| Compound | Method | Remark | Result |
|---|---|---|---|
| the reaction CH2NH* → CHNH* + H* on Si-terminated TaSi2(10-12) | harmonic transition-state theory on RPBE//rev-vdW-DF2 | the surface itself rearranges | log10 k_fwd (s⁻¹) at 200 °C 4.7; log10 k_fwd (s⁻¹) at 300 °C 6.1; log10 k_fwd (s⁻¹) at 400 °C 7.1 |
| reaction RuF5* + H* → RuF4* + HF* on the Ru(0001) surface | harmonic transition-state theory on optB88-vdW//rev-vdW-DF2 | the same calculation in rev-vdW-DF2 missed its lab check on barriers; probably too high; only an estimate, as no saddle converged | log₁₀(k_1/s⁻¹), forward step, per site with θ = 1 for each adsorbed reactant, T = 200 °C -0.8; log₁₀(k_1/s⁻¹), forward step, per site with θ = 1 for each adsorbed reactant, T = 300 °C 1.7; log₁₀(k_1/s⁻¹), forward step, per site with θ = 1 for each adsorbed reactant, T = 400 °C 3.5; log10 of the backward rate constant in site⁻¹ s⁻¹ at 300 °C and unit coverages 3.2 |